Simulation summary

* InGaZnO4 (amorphous, quench rate = 3 K/ps), O atom (bonded to 1 In and 2 Ga; 3.81 Å from the defect) at interstitial H (charge -1; as a hydroxyl; nearest metals Ga at 2.4 Å, In at 2.7 Å, Ga at 2.7 Å, In at 2.9 Å and Ga at 3.2 Å): HSE06 on r2SCAN geometries (remark: such values missed their lab check; a learned potential made the glass; it may ionize in a larger cell; metals trap two of the electrons, and in HSE06 such forms are almost never as stable as charge +1) ¹⁷O quadrupolar coupling constant C_Q 5.65 MHz